Simulation summary

With transition-state theory on r²SCAN+rVV10, we obtain for trihydrido(trimethylamine)aluminium adsorbed on a full inhibitor layer of (dimethylamino)trimethylsilane (bound by SiMe3(NMe2) + H* → SiC3H9* + C2H7N; 2.8 per nm²) on amorphous SiO2 surface bearing 4.1 OH groups per nm² (cell footprint 1.45 nm²) (remark: not checked against measurements; one patch of a glass that a learned potential made; the slab has a lower form; with estimated vibrations) a log10(k_des/s⁻¹) for molecular desorption at 150 °C of 12.6.
With transition-state theory on optB88-vdW//r²SCAN+rVV10, we obtain for tetrakis(ethylmethylamido)hafnium adsorbed on a full inhibitor layer of butanethiol (bound by BuSH → C4H9S* + ½ H2; 6.1 per nm²) on pristine W(110) (cell footprint 1.48 nm²) (remark: not checked against measurements; with estimated vibrations) a log10(k_des/s⁻¹) for molecular desorption at 150 °C of 12.2.
Calculations on H2 adsorbed on amorphous Al2O3 with 7.2 OH per nm², carrying the product of O-H* + RuCpEt(CO)2 → O-RuEt(CO)2* + CpH (cell footprint 1.11 nm²) with transition-state theory on rev-vdW-DF2//r²SCAN+rVV10 (remark: not checked against measurements; one patch of a glass that a learned potential made; the precursor's own reaction is doubtful; the slab has a lower form) yield a log10(k_des/s⁻¹) for molecular desorption at 150 °C of 12.8, a log10(k_des/s⁻¹) for molecular desorption at 250 °C of 12.7, a log10(k_des/s⁻¹) for molecular desorption at 350 °C of 12.7 and a log10(k_des/s⁻¹) for molecular desorption at 450 °C of 12.6.
Calculations on H2 adsorbed on amorphous Ta2O5 with 4.7 OH per nm², carrying the product of O-H* + MoOF4 → O-MoOF3* + HF (cell footprint 1.27 nm²) with transition-state theory on ωB97M-V//r²SCAN+rVV10 (remark: not checked against measurements; one patch of a glass that a learned potential made; the precursor's own reaction is doubtful; the slab has a lower form) yield a log10(k_des/s⁻¹) for molecular desorption at 150 °C of 12.2, a log10(k_des/s⁻¹) for molecular desorption at 250 °C of 12.2, a log10(k_des/s⁻¹) for molecular desorption at 350 °C of 12.2 and a log10(k_des/s⁻¹) for molecular desorption at 450 °C of 12.2.
Calculations on tricarbonyl(trimethylenemethane)ruthenium adsorbed on H-passivated Ge(100)-2×1 with each dimer atom bonded to one H (cell footprint 1.28 nm²) with transition-state theory on HSE06-D3(BJ)//r²SCAN+rVV10 (remark: not checked against measurements) yield a log10(k_des/s⁻¹) for molecular desorption at 150 °C of 11.7 and a log10(k_des/s⁻¹) for molecular desorption at 250 °C of 12.7.
With transition-state theory on optB88-vdW//r²SCAN+rVV10, we obtain for tricarbonyl(2,3-dimethylbutadiene)ruthenium adsorbed on Si0.5Ge0.5(100)-(2×1):H (1 H per dimer atom) (cell footprint 1.22 nm²) (remark: not checked against measurements; one random arrangement of the alloy) a log10(k_des/s⁻¹) for molecular desorption at 150 °C of 10.4, a log10(k_des/s⁻¹) for molecular desorption at 250 °C of 11.9 and a log10(k_des/s⁻¹) for molecular desorption at 350 °C of 12.8.
With transition-state theory on rev-vdW-DF2//r²SCAN+rVV10, we obtain for HfCl4 adsorbed on a full inhibitor layer of (dimethylamino)trimethylsilane (bound by SiMe3(NMe2) → SiC5H14N* + ½ H2; 2.0 per nm²) on pristine Cu(100) (cell footprint 1.01 nm²) (remark: not checked against measurements; it binds more strongly between the inhibitors; rates may be too high at low temperature; with estimated vibrations) a log10(k_des/s⁻¹) for molecular desorption at 350 °C of 11.1.
With transition-state theory on optB88-vdW//r²SCAN+rVV10, we obtain for tetrakis(dimethylamido)hafnium adsorbed on a full inhibitor layer of butylsilane (bound by SiH3(nBu) → SiC4H10* + H2; 6.3 per nm²), less one molecule per cell, on bare Ru(0001) (1.57 nm² cell) (remark: not checked against measurements; the reference layer relaxed to a lower form; with estimated vibrations) a log10(k_des/s⁻¹) for molecular desorption at 150 °C of 10.4 and a log10(k_des/s⁻¹) for molecular desorption at 250 °C of 12.1.
With transition-state theory on rev-vdW-DF2//r²SCAN+rVV10, we obtain for MoO2Cl2 adsorbed on a full inhibitor layer of (dimethylamino)trimethylsilane (bound by SiMe3(NMe2) + H* → SiC3H9* + C2H7N; 2.3 per nm²), less one molecule per cell, on rutile SnO2(110) terminated by 4.7 terminal and 4.7 bridging OH groups per nm² (cell footprint 1.29 nm²) (remark: not checked against measurements; sensitive to the slab's thickness; with estimated vibrations) a log10(k_des/s⁻¹) for molecular desorption at 250 °C of 12.0.
With transition-state theory on r²SCAN+rVV10, we obtain for tetrakis(dimethylamido)hafnium adsorbed on a full inhibitor layer of butanethiol (bound by BuSH + OH* → C4H9S* + H2O; 5.8 per nm²), less one molecule per cell, on (0001)-oriented hexagonal La2O3 with a hydroxyl-terminated surface carrying 10.0 OH sites per nm² (cell footprint 1.20 nm²) (remark: not checked against measurements; the slab has a lower form; the surface has many forms, and lower ones may exist; with estimated vibrations) a log10(k_des/s⁻¹) for molecular desorption at 150 °C of 11.6.
Calculations on tetrakis(dimethylamido)hafnium adsorbed on a full inhibitor layer of benzoic acid (bound by PhCOOH + NH2* → C7H5O2* + NH3; 4.3 per nm²), less one molecule per cell, on amorphous Si3N4 with 4.3 NH2 and 4.3 NH per nm² (1.16 nm² cell) with transition-state theory on HSE06-D3(BJ)//r²SCAN+rVV10 (remark: not checked against measurements; one patch of a glass that a learned potential made; the slab has a lower form; with estimated vibrations) yield a log10(k_des/s⁻¹) for molecular desorption at 150 °C of 10.6 and a log10(k_des/s⁻¹) for molecular desorption at 250 °C of 12.2.
Calculations on tricarbonyl(1,3-cyclohexadiene)ruthenium adsorbed on a full inhibitor layer of aniline (bound by aniline → C6H6N* + ½ H2; 4.5 per nm²), less one molecule per cell, on TiN (100), bare (cell footprint 1.78 nm²) with transition-state theory on optB88-vdW//r²SCAN+rVV10 (remark: not checked against measurements; with estimated vibrations) yield a log10(k_des/s⁻¹) for molecular desorption at 150 °C of 10.3, a log10(k_des/s⁻¹) for molecular desorption at 250 °C of 11.8 and a log10(k_des/s⁻¹) for molecular desorption at 350 °C of 12.8.
With transition-state theory on optB88-vdW//r²SCAN+rVV10, we obtain for MoCl5 adsorbed on a full inhibitor layer of CF3C2H4SH (bound by CF3C2H4SH → C3H4SF3* + ½ H2; 5.9 per nm²) on bare Mo(110) (1.54 nm² cell) (remark: not checked against measurements; with estimated vibrations) a log10(k_des/s⁻¹) for molecular desorption at 250 °C of 12.7.
Calculations on tricarbonyl(trimethylenemethane)ruthenium adsorbed on a full inhibitor layer of 3-hexyne (bound by hexyne + H* → C6H11*; 2.8 per nm²) on native cobalt oxide, modelled as wurtzite CoO(0001) with 5.7 bridging OH/nm² (cell footprint 1.40 nm²) with transition-state theory on optB88-vdW//r²SCAN+rVV10 (remark: not checked against measurements; this method nearly closes the oxide's gap; with estimated vibrations) yield a log10(k_des/s⁻¹) for molecular desorption at 150 °C of 12.8.
Calculations on tetrakis(dimethylamido)hafnium adsorbed on a full inhibitor layer of butanal (bound by butanal → C4H7O* + ½ H2; 6.1 per nm²), less one molecule per cell, on pristine Co(0001) (cell footprint 1.47 nm²) with transition-state theory on optB88-vdW//r²SCAN+rVV10 (remark: not checked against measurements; the reference layer relaxed to a lower form; with estimated vibrations) yield a log10(k_des/s⁻¹) for molecular desorption at 150 °C of 10.3, a log10(k_des/s⁻¹) for molecular desorption at 250 °C of 12.0 and a log10(k_des/s⁻¹) for molecular desorption at 350 °C of 13.1.
With transition-state theory on ωB97M-V//r²SCAN+rVV10, we obtain for H2 adsorbed on amorphous WO3 with 4.1 OH per nm² (a model of tungsten's native oxide), carrying the product of MoO2(acac)2 → MoO2(acac)* + acac* (cell footprint 1.46 nm²) (remark: not checked against measurements; one patch of a glass that a learned potential made; the precursor's own reaction is doubtful) a log10(k_des/s⁻¹) for molecular desorption at 150 °C of 12.7, a log10(k_des/s⁻¹) for molecular desorption at 250 °C of 12.7, a log10(k_des/s⁻¹) for molecular desorption at 350 °C of 12.7 and a log10(k_des/s⁻¹) for molecular desorption at 450 °C of 12.7.
With transition-state theory on optB88-vdW//r²SCAN+rVV10, we obtain for MoO2Cl2 adsorbed on a full inhibitor layer of butanethiol (bound by BuSH + NH2* → C4H9S* + NH3; 3.4 per nm²) on NH2- and H-passivated Si(100)-(2×1) with one of each on every dimer and the NH2 groups lined up on a single side of the row (cell footprint 1.18 nm²) (remark: not checked against measurements; with estimated vibrations) a log10(k_des/s⁻¹) for molecular desorption at 250 °C of 12.9.
With transition-state theory on optB88-vdW//r²SCAN+rVV10, we obtain for HfCl4 adsorbed on a full inhibitor layer of octylphosphonic acid (bound by OctPO3H2 + OH* → PC8H17O3* + H* + H2O; 5.0 per nm²) on amorphous HfO2 surface bearing 6.7 OH groups per nm² (cell footprint 1.19 nm²) (remark: not checked against measurements; one patch of a glass that a learned potential made; the reference layer relaxed to a lower form; with estimated vibrations) a log10(k_des/s⁻¹) for molecular desorption at 150 °C of 11.9 and a log10(k_des/s⁻¹) for molecular desorption at 250 °C of 12.8.
Calculations on MoO2Cl2 adsorbed on a full inhibitor layer of acetic acid (bound by AcOH + OH* → C2H3O2* + H2O; 4.1 per nm²), less one molecule per cell, on amorphous MoO3 with 4.1 OH per nm² (a model of molybdenum's native oxide) (1.46 nm² cell) with transition-state theory on r²SCAN+rVV10 (remark: not checked against measurements; a structure isn't fully relaxed; one patch of a glass that a learned potential made; the reference layer relaxed to a lower form; with estimated vibrations) yield a log10(k_des/s⁻¹) for molecular desorption at 250 °C of 12.1.
Calculations on tricarbonyl(trimethylenemethane)ruthenium adsorbed on a full inhibitor layer of pyridine (bound by pyridine → C5H4N* + ½ H2; 4.2 per nm²) on bare Pt(111) (1.67 nm² cell) with transition-state theory on optB88-vdW//r²SCAN+rVV10 (remark: not checked against measurements; with estimated vibrations) yield a log10(k_des/s⁻¹) for molecular desorption at 150 °C of 11.4 and a log10(k_des/s⁻¹) for molecular desorption at 250 °C of 12.6.